compound & system & functional & remark & segregation energy at the most stable site, relative to the most stable site in bulk Cu (negative = bound) [eV] \\
\hline
fcc Cu Σ7(321)[-111] symmetric tilt GB with Mn solute & solute concentration per unit boundary area: 1.05 nm⁻² & DFT-r2SCAN & this method missed its lab check & -0.36 \\